Simulation summary

gas-phase ligand-exchange reaction Ti(CH3)Cl3 + SiH2I2 → Ti(CH3)Cl2I + SiH2ClI by ωB97M-V//ωB97X-D3(BJ) (remark: not checked against measurements) -> enthalpy change from reactants to products at 298 K 1.8 kJ mol⁻¹, ΔG of reaction at 100 °C and 1 bar -3.2 kJ mol⁻¹, ΔG of reaction at 200 °C and 1 bar -4.5 kJ mol⁻¹, ΔG of reaction at 300 °C and 1 bar -5.7 kJ mol⁻¹, ΔG of reaction at 400 °C and 1 bar -6.9 kJ mol⁻¹